First-principles data

At the mTASK level, BeCd2Zn5Te8 (space group R3m) shows a computed widest DOS gap near the Fermi level E<sub>F</sub> of 2.283 eV and a computed energy of the lowest unoccupied state relative to the highest occupied state of 2.283 eV.